PbS2Sr in P4/mmm, tetragonal | PBE0-1/3 (remark: doubtful: it includes the strain energy of another functional's geometry) | energy of mixing from PbS and SrS in the Fm-3m structure: -21.52 meV/atom